DFT results

1. B4 Al$_{0.67}$Sc$_{0.33}$N with 2.08% As occupancy of the anion site, stress-free, Al$_{32}$Sc$_{16}$N$_{47}$As SQS supercell, one configuration: r2SCAN+rVV10 average effective coordination number of As 4.1, average length of bonds to As 2.383 angstrom